Compound  Symmetry  Functional  Volume [Å³ per atom]
Sr4Mn3SnO12  Im-3m  r²SCAN+U  11.6
Rb2YBiS4  P2/c  r²SCAN+rVV10  27.7
KLiAl2S4  P21  r²SCAN+rVV10  22.8
Gd2Rh3Ga  R-3m  DFT (r2SCAN)  17.9